{"compound": "clean Ru(0001) single-crystal surface", "system": "ordered monolayer of the carboxylic acid C8H8O2 (R-COOH → RCOO* + ½ H2, R = benzyl), 3.17 molecules per nm², 1 per cell", "method": "BEEF-vdW on rev-vdW-DF2 geometries", "remark": "this kind of calculation missed its lab check; such changes were mostly too negative", "Φ_coated − Φ_uncoated [eV]": -1.14}
{"compound": "bare rutile SnO2(110)", "system": "ordered monolayer of the thiol C12H10S (R-SH → RS* + H*, R = biphenyl-4-yl, H* on a surface anion), 4.66 molecules per nm², 2 per cell", "method": "rev-vdW-DF2", "remark": "this kind of calculation missed its lab check; sensitive to the slab's thickness; such changes were mostly too negative; may be far off, as the layer closes the slab's gap", "coating-induced vacuum level shift without band bending [eV]": -2.37}
{"compound": "Si(111), with one OH on each top Si atom", "system": "ordered monolayer of the aminosilane C22H49NSi (O-H* + R-SiMe2(NMe2) → O-SiMe2R* + HNMe2, R = octadecyl), 2.23 molecules per nm², 2 per cell", "method": "rev-vdW-DF2", "remark": "this kind of calculation missed its lab check; such changes were mostly too negative", "coating-induced vacuum level shift without band bending [eV]": -0.31}
{"compound": "clean hexagonal La2O3(0001) slab", "system": "ordered monolayer of the carboxylic acid C11H5F17O2 (R-COOH → RCOO* + H*, R = 1H,1H,2H,2H-perfluorodecyl, H* on a surface anion), 3.74 molecules per nm², 2 per cell", "method": "rev-vdW-DF2", "remark": "this kind of calculation missed its lab check; such changes were mostly too negative; includes a rearrangement of the surface", "coating-induced vacuum level shift without band bending [eV]": 1.41}